## Au3In2 (Fddd)
GGA-PBEsol results
remark: doubtful: it relaxed to a cell whose proportions differ from the given one's by over 8%
volume: 20.4 Å³/atom

## PbHfS3 (R3c), biaxial ε∥ = -0.8%, (0001) plane
r²SCAN results
calculated smallest direct gap: 1.626 eV

## HfMnIr2 (Fm-3m)
PBEsol+SOC results
density of states within about 0.2 eV of the Fermi level: 0.263 states/eV per atom
largest spin moment on one atom: 3.807 μB
largest orbital moment on one atom, in size: 0.055 μB

## Ba2Ag4Sn3P (P-4m2)
PET-OMAD-S (machine-learned potential) results
volume: 24.7 Å³/atom

## AgBC4N4 (P-43m), +0.8% uniaxial strain along [001]
r²SCAN results
energy relative to the unstrained cell: 0.075 meV/atom
uniaxial stress, positive in tension: 0.030 GPa

## Sn2SBr2 (R-3m)
r²SCAN+rVV10 results
bulk modulus: 24 GPa

## ZrSnSi2O8 (I-4)
MS-B86bl results
volume: 10.0 Å³/atom

## MnPtSe3S (Pm), two-up, one-down spin sequence
r²SCAN+rVV10 results
density of states within about 0.4 eV of the Fermi level: 0.214 states/eV per atom
spin polarisation near the Fermi level: 19.31 %
largest spin moment on one atom: 3.324 μB
energy relative to the parallel start: 6.080 meV per Mn atom

## Nb2TiSiC4 (P3m1)
MACE-MPA-0 (machine-learned potential) results
formation energy: -0.04 eV/atom

## Hf6NiGa2 (P-62m)
GGA-PBEsol results
volume: 18.8 Å³/atom

## C4H5N3O5 (P-1)
PET-OMAD-S+D3(BJ) (machine-learned potential) results
remark: without LO-TO splitting
highest zone-center phonon: 3364 cm-1

## Ta4Ti3 (P6/mmm)
r²SCAN-L results
density of states within about 0.2 eV of the Fermi level: 1.713 states/eV per atom